Cs3Sc6O4N4 (P21/m) by r²SCAN+rVV10 -> net spin moment 0.00 μ_B/atom
Al₃As₅CdPb (P1) by DFT-r2SCAN -> ε∞ (r2SCAN) 12.04
Ag₂CdSSe₃Sn (Cm) by r²SCAN+rVV10 -> ΔEf -0.39 eV atom⁻¹
C40 HfSn₂, (112̄1) facet by DFT-r2SCAN -> workfunction 4.18 eV
Ba4N2I (R-3m) by r²SCAN+rVV10 -> density ρ 5.07 g/cm³, energy relative to the most stable decomposition products 9 meV per atom, cohesive energy Ec 3.86 eV atom⁻¹, N(EF) 0.26 per eV per atom
germanium ditelluride (GeTe₂) (P4₂/nmc) by r²SCAN+D4 -> bulk modulus K 22 GPa
Cd₆Mg₁₄Se₃₅SnZn₁₄ (Cm), (1 1 1̄) facet by DFT-r2SCAN (remark: may be polar) -> surface energy σ 0.59 J/m²
hexagonal monocalcium aluminate by DFT-HSE06 -> calculated band gap 5.99 eV
B₂Mo₂Ru (P4/mbm), (2 2 1) facet by DFT-r2SCAN -> surface energy σ 2.83 J/m²
CrNi₃O₁₂Se₂ (P1̄) by r²SCAN+rVV10 -> mean atomic volume 11.3 Å³ per atom
AlTc (P4/mmm) by DFT-r2SCAN -> density ρ 7.27 g/cm³, energy relative to the most stable decomposition products 198 meV per atom, cohesive energy Ec 5.22 eV atom⁻¹, N(EF) 0.53 per eV per atom
Ge₂RuS₁₄Sm₆ (P3) by DFT-r2SCAN -> density ρ 5.30 g/cm³, energy relative to the most stable decomposition products 1 meV per atom
KZr2N3 (P-3m1) by DFT-r2SCAN -> density ρ 5.12 g/cm³, cohesive energy Ec 5.98 eV atom⁻¹
Al₂H₃N₃ (Cmc2₁) by DFT-r2SCAN -> mean atomic volume 8.8 Å³ per atom
Na3CuCdMo3O12 (Ia-3) by DFT-r2SCAN -> density ρ 4.44 g/cm³, energy relative to the most stable decomposition products 43 meV per atom, cohesive energy Ec 4.91 eV atom⁻¹
HfIn (Cmcm), (1 1 1) facet by DFT-PBEsol -> surface energy σ 1.32 J/m²
CaGd2O4 (Fd-3m) by DFT-r2SCAN -> bulk modulus K 114 GPa
Ag₄₈PbS₂₃ (Amm2) by r²SCANh -> ΔEf -0.13 eV atom⁻¹
ordered Mg₀.₂Zn₀.₈Te (P3m1) by r²SCAN+rVV10 -> density ρ 5.27 g/cm³, energy relative to the most stable decomposition products 17 meV per atom, cohesive energy Ec 2.72 eV atom⁻¹
BaCuGa (C2/m), (100) surface by DFT-r2SCAN -> surface energy σ 0.73 J/m²
Hf₄N₈Y₃ (R3̄m) by DFT-r2SCAN -> density ρ 9.35 g/cm³, cohesive energy Ec 6.95 eV atom⁻¹, N(EF) 0.127 per eV per atom
KSb5S8 (Pc) by the study of doping limits (r²SCAN+rVV10, against HSE06's band edges) -> EC − EF at the n-type doping limit 0.51 eV, p-type dopability limit above the valence band edge 0.42 eV
Ca24Sn4O31S (P4mm), (100) surface by DFT-r2SCAN -> surface energy σ 0.71 J/m²
As₄BeSi₂Zn (I4̄), (1 0 0) facet, sites: 1 by RPA, on RPBE's structures -> E_ads^RPA(CO) -0.37 eV